Crystal & System & Functional & Remark & Result \\
\hline
MoP(PF₃)₂* → Mo(PF₃)₂* + P* on the Mo/N-terminated β-Mo₂N(001) surface & - & harmonic transition-state theory on r2SCAN+rVV10//rev-vdW-DF2 & the same calculation in rev-vdW-DF2 missed its lab check on barriers; the saddle has no imaginary mode on a rigid slab & log10(k1/s⁻¹), forward step, T = 200 °C 12.5; log10(k1/s⁻¹), forward step, T = 300 °C 12.6; log10(k1/s⁻¹), forward step, T = 400 °C 12.6; log10 kb (s⁻¹ per site, unit coverages) at 300 °C 9.9 \\
reaction Ru(CH2CHCH2)2(cod)* → Ru(cyclo[CCH2CH2CHCHCH2CH2CH])(CH2CHCH2)2* + H* on Ru(0001) precovered with 7.5 O per nm² & 1.59 nm² cell, cod: 1,5-cyclooctadiene & harmonic transition-state theory on RPBE//rev-vdW-DF2 & the barrier may be too high, as the path starts above the reactants' lowest state; may be too fast, as any rise to the separated fragments isn't counted; the reactant is unbound in this method, so this means little & log10(k1/s⁻¹), forward step, T = 200 °C -6.2; log10(k1/s⁻¹), forward step, T = 300 °C -2.9; log10(k1/s⁻¹), forward step, T = 400 °C -0.6 \\
reaction Ir(Me-amd)(CO)2* → Ir(CO)2* + Me-amd* on Ir(111) precovered with 7.4 Si per nm² & 1.61 nm² cell, Me-amd: N,N'-dimethylacetamidinate & harmonic transition-state theory on r2SCAN+rVV10//rev-vdW-DF2 & the same calculation in rev-vdW-DF2 missed its lab check on clean surfaces' barriers; the surface itself rearranges; the barrier may be far too high, as the path may not begin at the reactant's lowest pose; the path may rise further; only an estimate, as no saddle converged; may be too fast, as any rise to the separated fragments isn't counted & log10(k1/s⁻¹), forward step, T = 200 °C -2.7; log10(k1/s⁻¹), forward step, T = 300 °C 0.2; log10(k1/s⁻¹), forward step, T = 400 °C 2.2 \\
reaction Si₂Cl₆* → 2 SiCl₃* on Si-terminated NbSi₂(101̄2) precovered with 6.5 CH₃ per nm² & surface cell area 1.53 nm² & harmonic transition-state theory on optB88-vdW//rev-vdW-DF2 & the same calculation in rev-vdW-DF2 missed its lab check on clean surfaces' barriers; the surface itself rearranges; the layer rearranges into a higher form than its reference, and a lower one may exist; may include a further rebuilding of the surface; may be too fast, as any rise to the separated fragments isn't counted; further bonds break past the saddle & log10(k1/s⁻¹), forward step, T = 200 °C -5.7; log10(k1/s⁻¹), forward step, T = 300 °C -2.6; log10(k1/s⁻¹), forward step, T = 400 °C -0.3 \\
AlCl₂F(a) → AlCl₂(a) + F(a) on the Al-terminated (101̄1) face of Ni₂Al₃ & - & harmonic transition-state theory on rev-vdW-DF2 & this method missed its lab check on barriers & log10(k1/s⁻¹), forward step, T = 200 °C 7.0; log10(k1/s⁻¹), forward step, T = 300 °C 8.1; log10(k1/s⁻¹), forward step, T = 400 °C 8.9; log10 kb (s⁻¹ per site, unit coverages) at 300 °C 10.4; log10 of the probability of reaction per surface impingement from the gas at 300 °C 0.0 \\
the reaction Me-amd* → CH3CNCH3* + CH3N* on Sc/Si-terminated ScSi(010) (axes c < a < b) & Me-amd: N,N'-dimethylacetamidinate & harmonic transition-state theory on r2SCAN+rVV10//rev-vdW-DF2 & the same calculation in rev-vdW-DF2 missed its lab check on barriers; the surface itself rearranges; the barrier may be too low, as DFT didn't follow the whole path & log10(k1/s⁻¹), forward step, T = 200 °C -5.7; log10(k1/s⁻¹), forward step, T = 300 °C -2.6; log10(k1/s⁻¹), forward step, T = 400 °C -0.3; log10 kb (s⁻¹ per site, unit coverages) at 300 °C 3.6 \\
elementary step *MoOCl → *MoCl + *O on tetragonal-phase MoSi₂(110) with mixed Mo/Si termination & - & harmonic transition-state theory on optB88-vdW//rev-vdW-DF2 & the same calculation in rev-vdW-DF2 missed its lab check on barriers; the saddle has no imaginary mode on a rigid slab & log10(k1/s⁻¹), forward step, T = 200 °C -0.5; log10(k1/s⁻¹), forward step, T = 300 °C 1.8; log10(k1/s⁻¹), forward step, T = 400 °C 3.5; log10 kb (s⁻¹ per site, unit coverages) at 300 °C 7.4 \\
CH₃CH(CH₃)OH* dissociation to CH₃CH(CH₃)O* and H* on the PhEt-covered Mo(110) surface (1.7 PhEt/nm²) & 1.75 nm² cell, PhEt: ethylbenzene & harmonic transition-state theory on optB88-vdW//rev-vdW-DF2 & the same calculation in rev-vdW-DF2 missed its lab check on clean surfaces' barriers; the search may have missed a lower arrangement of the layer; may be too fast, as any rise to the separated fragments isn't counted & log10(k1/s⁻¹), forward step, T = 200 °C 11.6; log10(k1/s⁻¹), forward step, T = 300 °C 11.9; log10(k1/s⁻¹), forward step, T = 400 °C 12.1 \\
reaction Si3H8* → SiH3SiH2* + SiH3* on Si-terminated IrSi(011) (axes b < a < c) precovered with 8.9 Cl per nm² & surface cell area 1.57 nm² & harmonic transition-state theory on RPBE//rev-vdW-DF2 & only an estimate, as no saddle converged; the reactant is unbound in this method, so this means little & log10(k1/s⁻¹), forward step, T = 200 °C -16.0; log10(k1/s⁻¹), forward step, T = 300 °C -10.8; log10(k1/s⁻¹), forward step, T = 400 °C -7.1 \\
reaction Rh(acac)(cod)* → Rh(cyclo[CH2CH2CHCHCH2CHCHCH])(acac)* + H* on Rh(100) & acac: acetylacetonate, cod: 1,5-cyclooctadiene & harmonic transition-state theory on optB88-vdW//rev-vdW-DF2 & the same calculation in rev-vdW-DF2 missed its lab check on barriers & log10(k1/s⁻¹), forward step, T = 200 °C 7.7; log10(k1/s⁻¹), forward step, T = 300 °C 8.6; log10(k1/s⁻¹), forward step, T = 400 °C 9.2; log10 kb (s⁻¹ per site, unit coverages) at 300 °C 6.2; log10 of the probability of reaction per surface impingement from the gas at 300 °C 0.0 \\
the reaction SiCl* + H* → HCl* + Si* on Si-terminated tetragonal WSi2(112) precovered with 14.5 O per nm² & 1.24 nm² cell & harmonic transition-state theory on r2SCAN+rVV10//rev-vdW-DF2 & the same calculation in rev-vdW-DF2 missed its lab check on clean surfaces' barriers; the surface itself rearranges; the layer rearranges into a higher form than its reference, and a lower one may exist; the layer rearranges into a lower form than its reference; the layer has a lower arrangement that the search missed; the barrier may be too high, as the path starts above the reactants' lowest state; may include a further rebuilding of the surface; may be too fast, as any rise to the separated fragments isn't counted & 200 °C forward rate constant per site at unit coverages, log10(k/s⁻¹) -18.9; 300 °C forward rate constant per site at unit coverages, log10(k/s⁻¹) -13.3; 400 °C forward rate constant per site at unit coverages, log10(k/s⁻¹) -9.4 \\
the reaction Ti(CH3)Cl3* + SiCl3* → Ti(CH3)Cl2* + SiCl4* on Si-terminated C49-TiSi2(021) (axes a < c < b) & - & harmonic transition-state theory on r2SCAN+rVV10//rev-vdW-DF2 & the same calculation in rev-vdW-DF2 missed its lab check on barriers; an adsorbed state has a lower form, perhaps behind a barrier; the path may rise further; only an estimate, as no saddle converged; further bonds break past the saddle & 200 °C forward rate constant per site at unit coverages, log10(k/s⁻¹) 9.4; 300 °C forward rate constant per site at unit coverages, log10(k/s⁻¹) 9.8; 400 °C forward rate constant per site at unit coverages, log10(k/s⁻¹) 10.1 \\
Ni(PF₃)₂* → Ni(PF₃)* + PF₃* on the Ni/Si-terminated NiSi(010) surface (b < a < c) & - & harmonic transition-state theory on optB88-vdW//rev-vdW-DF2 & the same calculation in rev-vdW-DF2 missed its lab check on barriers & log10(k1/s⁻¹), forward step, T = 200 °C 6.5; log10(k1/s⁻¹), forward step, T = 300 °C 7.6; log10(k1/s⁻¹), forward step, T = 400 °C 8.3; log10 kb (s⁻¹ per site, unit coverages) at 300 °C 2.9 \\
reaction AlH* → Al* + H* on Al/Cu-terminated θ-CuAl2(101) & - & harmonic transition-state theory on optB88-vdW//rev-vdW-DF2 & the same calculation in rev-vdW-DF2 missed its lab check on barriers & log10(k1/s⁻¹), forward step, T = 200 °C 9.9; log10(k1/s⁻¹), forward step, T = 300 °C 10.4; log10(k1/s⁻¹), forward step, T = 400 °C 10.7; log10 kb (s⁻¹ per site, unit coverages) at 300 °C 8.7 \\
Ru(C₂H₄)F₄* fragmentation step giving RuF₄* + C₂H₄* on a RuAl(110) slab with an Al/Ru mixed termination & - & harmonic transition-state theory on r2SCAN+rVV10//rev-vdW-DF2 & the same calculation in rev-vdW-DF2 missed its lab check on barriers; the energy of spin polarization is rev-vdW-DF2's; only an estimate, as no saddle converged; the slab's lower magnetic state isn't used & log10(k1/s⁻¹), forward step, T = 200 °C 5.9; log10(k1/s⁻¹), forward step, T = 300 °C 7.3; log10(k1/s⁻¹), forward step, T = 400 °C 8.2; log10 kb (s⁻¹ per site, unit coverages) at 300 °C 2.9 \\
reaction ZrCpCl3* + Al* → ZrCpCl2* + AlCl* on Al-terminated D023-ZrAl3(110) & - & harmonic transition-state theory on RPBE//rev-vdW-DF2 & - & 200 °C forward rate constant per site at unit coverages, log10(k/s⁻¹) 6.6; 300 °C forward rate constant per site at unit coverages, log10(k/s⁻¹) 7.7; 400 °C forward rate constant per site at unit coverages, log10(k/s⁻¹) 8.5; log10 kb (s⁻¹ per site, unit coverages) at 300 °C 3.5 \\
SiH₂I₂* → SiH₂I* + I* step on Si-terminated TaSi₂(101̄2) at a CH₃ precoverage of 7.9 nm⁻² & surface cell area 1.53 nm² & harmonic transition-state theory on rev-vdW-DF2 & this method missed its lab check on clean surfaces' barriers; the surface itself rearranges; an adsorbed state may be short-lived; it may split as it lands; the layer has a lower arrangement that the search missed; a lower path, on which other bonds change too, may exist; the barrier may be too low, as DFT didn't follow the whole path & log10(k1/s⁻¹), forward step, T = 200 °C -8.9; log10(k1/s⁻¹), forward step, T = 300 °C -5.2; log10(k1/s⁻¹), forward step, T = 400 °C -2.6 \\
surface reaction OH(ads) → H(ads) + O(ads) on Co/Si-terminated CoSi₂(110) & - & harmonic transition-state theory on RPBE//rev-vdW-DF2 & - & log10(k1/s⁻¹), forward step, T = 200 °C 5.3; log10(k1/s⁻¹), forward step, T = 300 °C 6.6; log10(k1/s⁻¹), forward step, T = 400 °C 7.5; log10 kb (s⁻¹ per site, unit coverages) at 300 °C 1.8 \\
HfSi(210) surface reaction SiBrN(CH₃)₂* → SiN(CH₃)₂* + Br* (Si-terminated slab, cell edges b < c < a) & - & harmonic transition-state theory on rev-vdW-DF2 & this method missed its lab check on barriers & log10(k1/s⁻¹), forward step, T = 200 °C 12.2; log10(k1/s⁻¹), forward step, T = 300 °C 12.3; log10(k1/s⁻¹), forward step, T = 400 °C 12.4; log10 kb (s⁻¹ per site, unit coverages) at 300 °C 9.9 \\
the reaction Al(CH3CH(CH2)CH3)2(Me-amd)* → Al(CH3CH(CH2)CH3)(Me-amd)* + CH3CH(CH2)CH3* on Al-terminated NiAl(100) & Me-amd: N,N'-dimethylacetamidinate & harmonic transition-state theory on optB88-vdW//rev-vdW-DF2 & the same calculation in rev-vdW-DF2 missed its lab check on barriers; the saddle is mainly another motion than the bond's breaking & log10(k1/s⁻¹), forward step, T = 200 °C 11.3; log10(k1/s⁻¹), forward step, T = 300 °C 11.6; log10(k1/s⁻¹), forward step, T = 400 °C 11.7; log10 kb (s⁻¹ per site, unit coverages) at 300 °C 2.7; log10 of the probability of reaction per surface impingement from the gas at 300 °C 0.0 \\
elementary step MoF* → Mo* + F* on the Si-terminated Mo₃Si(110) surface bearing 5.9 pre-adsorbed F per nm² & surface cell area 1.35 nm² & harmonic transition-state theory on rev-vdW-DF2 & this method missed its lab check on clean surfaces' barriers; the layer rearranges into a higher form than its reference, and a lower one may exist; the barrier may be too high, as the path starts above the reactants' lowest state; may be too fast, as any rise to the separated fragments isn't counted & log10(k1/s⁻¹), forward step, T = 200 °C 0.6; log10(k1/s⁻¹), forward step, T = 300 °C 2.6; log10(k1/s⁻¹), forward step, T = 400 °C 4.0 \\
the reaction vtms* → Si(CH3)3* + CH2CH* on Al/Cu-terminated η2-CuAl(001) (axes b < c < a) & vtms: vinyltrimethylsilane, SiC5H12 & harmonic transition-state theory on optB88-vdW//rev-vdW-DF2 & the same calculation in rev-vdW-DF2 missed its lab check on barriers & log10(k1/s⁻¹), forward step, T = 200 °C -5.1; log10(k1/s⁻¹), forward step, T = 300 °C -2.0; log10(k1/s⁻¹), forward step, T = 400 °C 0.3; log10 kb (s⁻¹ per site, unit coverages) at 300 °C 2.9; log10 of the probability of reaction per surface impingement from the gas at 300 °C -4.3 \\
reaction Ti(N(CH3)2)2Cl2* + Si* → Ti(N(CH3)2)2Cl* + SiCl* on Si/Ti-terminated Ti5Si3(0001) & - & harmonic transition-state theory on RPBE//rev-vdW-DF2 & the program warned about an electronic state; the barrier may be far too high, as the path may not begin at the reactant's lowest pose; only an estimate, as no saddle converged & 200 °C forward rate constant per site at unit coverages, log10(k/s⁻¹) 2.7; 300 °C forward rate constant per site at unit coverages, log10(k/s⁻¹) 4.5; 400 °C forward rate constant per site at unit coverages, log10(k/s⁻¹) 5.8; log10 kb (s⁻¹ per site, unit coverages) at 300 °C 3.2 \\
elementary step SiH₂Cl₂* → SiHCl₂* + H* on the Si-terminated (111) surface of NiSi₂ at a preadsorbed Si coverage of 15.6 nm⁻² & surface cell area 1.15 nm² & harmonic transition-state theory on rev-vdW-DF2 & this method missed its lab check on clean surfaces' barriers & log10(k1/s⁻¹), forward step, T = 200 °C 5.5; log10(k1/s⁻¹), forward step, T = 300 °C 6.7; log10(k1/s⁻¹), forward step, T = 400 °C 7.5; log10 of the probability of reaction per surface impingement from the gas at 300 °C -6.6 \\